DFT results

| compound | case | method | remark | largest void radius r_void to the nearest atomic center at ε = 27% [Å] | greatest lateral slip between neighboring atoms at 27% applied strain [Å] |
|---|---|---|---|---|---|
| B interstitial at the Σ5 (310)[001] symmetric tilt GB in fcc Cu | 1 B per 0.20 nm² of GB, tension ⊥ GB, 0 K, fixed lateral cell, 40-site bicrystal, min. lateral size 3.6 Å, GB–GB distance 12 Å, ε = 0 at the clean bicrystal's length | r²SCAN | not fully relaxed | 2.9 | 2.1 |